DFT results

Calculations on ZnIn2O4 (zinc indate) [Imma] with r²SCAN+D4 yield a mean atomic volume of 12.5 Å^3/atom. Calculations on delafossite YCuO2 [R-3m] ((11-20)-plane biaxial strain: +1%) with HSE06 yield a mean atomic volume of 15.5 Å^3/atom. Calculations on BeZn4S4Se [Imm2] with PBEsol yield a hole effective mass mh* harmonically averaged over directions of 0.408 m₀, an arithmetic mean of the Voigt and Reuss shear moduli of 36.83 GPa, an E_VRH of 95.63 GPa, a ν_VRH of 0.298 and a polycrystalline longitudinal elastic wave velocity vl of 5.500 km s⁻¹. With SevenNet-0 (machine-learned potential), we obtain for SrCu2SiS4 [I-42m] an elastic tensor component C44 of 19.40 GPa, a ν_VRH of 0.378, a polycrystalline longitudinal elastic wave velocity vl of 4.396 km s⁻¹, a shear sound speed (polycrystalline) of 1.950 km s⁻¹ and a θD from elastic constants of 241.9 K. With r²SCAN-L, we obtain for Si5C3Ge2 [I-4m2] ((001)-plane biaxial strain: +1.6%) a N(E) within ~0.2 eV of EF of 0.114 states/eV per atom and an average in-plane stress (tensile positive) of 3.254 GPa. With PBEsol, we obtain for Sr2Bi3 [Immm] a formation energy of -0.74 eV per atom. Calculations on ScIn4N5 [I-4m2] with r²SCAN yield an electron effective mass m* of 0.11 m₀. With HSE06, we obtain for Hf3TiC4 [I4/mmm] a N(E) within ~0.2 eV of EF of 0.096 states/eV per atom. Calculations on Co3NiSi2 [P-4m2] with PBEsol yield a mean atomic volume of 11.8 Å^3/atom. Calculations on FeRh (iron rhodium) [Pmma] with PBEsol (remark: not the ground state; without LO-TO splitting) yield a highest phonon wavenumber at q = 0 (without LO–TO splitting) of 247 1/cm. With HSE06, we obtain for InGa5BSb7 [R3m] a mean atomic volume of 28.2 Å^3/atom. Calculations on SnSiO4 [P2/c] with PBEsol (remark: doubtful) yield a hole effective mass mh* harmonically averaged over directions of 1.959 m₀.